[r²SCAN] zirconium ruthenium oxide ZrRuO4 in P-1: mass per unit volume = 6.33 g/cm3, signed distance to the hull of all other phases (positive above) = 86 meV per atom, cohesive energy (E_coh) = 6.27 eV atom⁻¹, electronic DOS g(EF) = 0.16 per eV per atom
[r²SCAN] lanthanum copper oxide La3CuO5 in C2/m: volume per atom = 18.0 Å³ per atom
[r²SCAN] PdLu6Ba6Rb8Te7O42 in R-3: formation energy per atom = -2.27 eV atom⁻¹
[r²SCAN] Zr6MnSb2 in P-62m: bulk modulus B0 = 108 GPa